{"formula": "CrSn2F11", "sg": "Iba2", "xc": "r2SCAN+U shifted to the HSE06 gap", "refractive index along the a axis at 589 nm": 1.57, "refractive index nb at 589 nm": 1.58, "refractive index n in the crystallographic c direction at λ = 589 nm": 1.59}
{"formula": "LaPtO3", "sg": "C2/m", "xc": "r2SCAN shifted to the HSE06 gap", "refractive index at 589 nm nearly parallel to a*": 2.51, "refractive index nb at 589 nm": 2.58, "refractive index n for 589 nm light polarised at 3° to the c axis": 2.62}
{"formula": "ZnFe2O4", "sg": "P3m1", "xc": "r2SCAN+U shifted to the HSE06 gap", "no(589 nm)": 2.26, "refractive index n in the crystallographic c direction at λ = 589 nm": 2.25, "expt.": "ZnFe2O4 (franklinite, Fd-3m): refractive index 2.36 (at 589 nm)"}
{"formula": "RbP4N7", "sg": "Pnma", "xc": "r2SCAN shifted to the HSE06 gap", "refractive index along the a axis at 589 nm": 1.97, "refractive index nb at 589 nm": 2.00, "refractive index n in the crystallographic c direction at λ = 589 nm": 1.96}
{"formula": "C8H8NO9Pr", "sg": "P-1", "xc": "r2SCAN+rVV10 shifted to the HSE06 gap", "index of refraction at 589 nm along a principal axis tilted 36° from a": 1.62, "real part of the refractive index at 589 nm with the electric field 27° off the b axis": 1.87, "refractive index n for 589 nm light polarised at 52° to the c axis": 1.94}
{"formula": "C6H5AlO6P2", "sg": "P2_1/c", "xc": "r2SCAN+rVV10 shifted to the HSE06 gap", "index of refraction at 589 nm for light polarized perpendicular to the ab-plane": 1.68, "refractive index nb at 589 nm": 1.75, "refractive index along the a axis at 589 nm": 1.89}
{"formula": "Rb2MoBrCl6", "sg": "P1", "xc": "r2SCAN+U+rVV10 shifted to the HSE06 gap", "refractive index n for 589 nm light polarised at 50° to the c axis": 1.76, "refractive index n for 589 nm light polarised at 40° to the c axis": 1.87, "index of refraction at 589 nm along a principal axis tilted 46° from a": 2.08}
{"formula": "thio-LISICON Li4GeS4", "xc": "r2SCAN shifted to the HSE06 gap", "refractive index along the a axis at 589 nm": 2.10, "refractive index nb at 589 nm": 2.12, "refractive index n in the crystallographic c direction at λ = 589 nm": 2.17}
{"formula": "C10H12AgN3O6", "sg": "P-1", "xc": "r2SCAN+rVV10 shifted to the HSE06 gap", "index of refraction at 589 nm along a principal axis tilted 42° from a": 1.61, "real part of the refractive index at 589 nm with the electric field 54° off the b axis": 1.86, "refractive index n for 589 nm light polarised at 25° to the c axis": 1.95}
{"formula": "CsTlSe4", "sg": "Cm", "xc": "r2SCAN+rVV10 shifted to the HSE06 gap", "refractive index nb at 589 nm": 1.38, "index of refraction at 589 nm for light polarized perpendicular to the ab-plane": 2.96, "refractive index along the a axis at 589 nm": 4.13}
{"formula": "Fr2GaF5", "sg": "P4/mmm", "xc": "r2SCAN shifted to the HSE06 gap", "no(589 nm)": 1.49, "refractive index n in the crystallographic c direction at λ = 589 nm": 1.50}
{"formula": "Tl4Y3UTe8", "sg": "R-3m", "xc": "r2SCAN+rVV10 shifted to the HSE06 gap", "no(589 nm)": 3.14, "refractive index n in the crystallographic c direction at λ = 589 nm": 3.29}
{"formula": "C7H7CuINO2", "sg": "P2_1/c", "xc": "r2SCAN+rVV10 shifted to the HSE06 gap", "index of refraction at 589 nm along a principal axis tilted 21° from a": 1.88, "refractive index n for 589 nm light polarised at 19° to the c axis": 2.05, "refractive index nb at 589 nm": 2.11}
{"formula": "SrBiCuS3", "sg": "Pnma", "xc": "r2SCAN shifted to the HSE06 gap", "refractive index along the a axis at 589 nm": 3.16, "refractive index nb at 589 nm": 3.13, "refractive index n in the crystallographic c direction at λ = 589 nm": 3.31}
{"formula": "NaGa(CO3)2", "sg": "R-3", "xc": "r2SCAN shifted to the HSE06 gap", "no(589 nm)": 1.74, "refractive index n in the crystallographic c direction at λ = 589 nm": 1.53}
{"formula": "Dy2NpN4", "sg": "Pbam", "xc": "r2SCAN shifted to the HSE06 gap", "refractive index along the a axis at 589 nm": 2.85, "refractive index nb at 589 nm": 2.90, "refractive index n in the crystallographic c direction at λ = 589 nm": 2.86}
{"formula": "TlPaTiO5", "sg": "C2/c", "xc": "r2SCAN shifted to the HSE06 gap", "index of refraction at 589 nm along a principal axis tilted 8° from a": 2.06, "refractive index (589 nm, nearly ⊥ ab plane)": 2.09, "refractive index nb at 589 nm": 2.13}
{"formula": "CaGeSe2", "sg": "Pmc21", "xc": "r2SCAN shifted to the HSE06 gap", "refractive index along the a axis at 589 nm": 4.29, "refractive index nb at 589 nm": 3.59, "refractive index n in the crystallographic c direction at λ = 589 nm": 3.38}
{"formula": "α-LiSiON", "xc": "r2SCAN shifted to the HSE06 gap", "refractive index along the a axis at 589 nm": 1.78, "refractive index nb at 589 nm": 1.76, "refractive index n in the crystallographic c direction at λ = 589 nm": 1.80}
{"formula": "TlSc(SO4)2", "sg": "P-3m1", "xc": "r2SCAN shifted to the HSE06 gap", "no(589 nm)": 1.67, "refractive index n in the crystallographic c direction at λ = 589 nm": 1.68}
{"formula": "C20H10Cl2N2O2", "sg": "P-1", "xc": "r2SCAN+rVV10 shifted to the HSE06 gap", "index of refraction at 589 nm along a principal axis tilted 25° from a": 1.63, "refractive index n for 589 nm light polarised at 27° to the c axis": 2.69, "real part of the refractive index at 589 nm with the electric field 19° off the b axis": 3.66}
{"formula": "C9H12N4S", "sg": "P-1", "xc": "r2SCAN+rVV10 shifted to the HSE06 gap", "index of refraction at 589 nm along a principal axis tilted 19° from a": 1.60, "refractive index n for 589 nm light polarised at 43° to the c axis": 1.99, "real part of the refractive index at 589 nm with the electric field 47° off the b axis": 2.33}
{"formula": "Cs2TcI4Br2", "sg": "C2/m", "xc": "r2SCAN+rVV10 shifted to the HSE06 gap", "index of refraction at 589 nm along a principal axis tilted 28° from a": 2.41, "refractive index n for 589 nm light polarised at 44° to the c axis": 2.69, "refractive index nb at 589 nm": 3.34}
{"formula": "Ca6Cu3N5", "sg": "P4_2mc", "xc": "r2SCAN shifted to the HSE06 gap", "no(589 nm)": 2.91, "refractive index n in the crystallographic c direction at λ = 589 nm": 2.93}
{"formula": "Rb2SiAs2", "sg": "Ibam", "xc": "r2SCAN+rVV10 shifted to the HSE06 gap", "refractive index along the a axis at 589 nm": 2.54, "refractive index nb at 589 nm": 2.65, "refractive index n in the crystallographic c direction at λ = 589 nm": 3.10}
{"formula": "AgCdGaF6", "sg": "P-31c", "xc": "r2SCAN shifted to the HSE06 gap", "no(589 nm)": 1.54, "refractive index n in the crystallographic c direction at λ = 589 nm": 1.52}
{"formula": "Ba3Nb2O2(PO4)4", "sg": "P-1", "xc": "r2SCAN shifted to the HSE06 gap", "index of refraction at 589 nm along a principal axis tilted 34° from a": 1.73, "real part of the refractive index at 589 nm with the electric field 38° off the b axis": 1.76, "refractive index n for 589 nm light polarised at 26° to the c axis": 1.79}
{"formula": "LiTi3O6", "sg": "Cm", "xc": "r2SCAN+U shifted to the HSE06 gap", "index of refraction at 589 nm along a principal axis tilted 23° from a": 2.14, "refractive index n for 589 nm light polarised at 20° to the c axis": 2.42, "refractive index nb at 589 nm": 2.59}
{"formula": "RbBiSeS", "sg": "R3m", "xc": "r2SCAN+rVV10 shifted to the HSE06 gap", "no(589 nm)": 3.37, "refractive index n in the crystallographic c direction at λ = 589 nm": 2.96}
{"formula": "CsZnAuS2", "sg": "Cmme", "xc": "r2SCAN+rVV10 shifted to the HSE06 gap", "refractive index along the a axis at 589 nm": 2.59, "refractive index nb at 589 nm": 2.26, "refractive index n in the crystallographic c direction at λ = 589 nm": 2.47}
{"formula": "IrPS", "sg": "Pca2_1", "xc": "r2SCAN shifted to the HSE06 gap", "refractive index along the a axis at 589 nm": 3.71, "refractive index nb at 589 nm": 3.73, "refractive index n in the crystallographic c direction at λ = 589 nm": 3.71}
{"formula": "C20H6F8N6O6", "sg": "P-1", "xc": "r2SCAN+rVV10 shifted to the HSE06 gap", "real part of the refractive index at 589 nm with the electric field 38° off the b axis": 1.58, "index of refraction at 589 nm along a principal axis tilted 15° from a": 1.72, "refractive index n for 589 nm light polarised at 43° to the c axis": 1.90}